First-principles data

We ran r²SCAN+rVV10 on SrBeSi in P63/mmc and found that its volume is 21.4 Å³/atom.
When Zn5Ni3 in Cmmm, no. 65 is calculated with r2SCAN, the width of the hyperbolic energy window is 0.00 eV, the CIE 1976 a,b chroma is 9, the color coordinate L* is 73, the color coordinate a* is 9, the b* (yellowness/blueness) is 1 and the smallest principal value of ħω_p is 5.22 eV.